Calculated properties

## Au1 In3 Sn1 in #8
DFT-PBE results
mean Au-site bond distance (CN = 6): 2.843 Å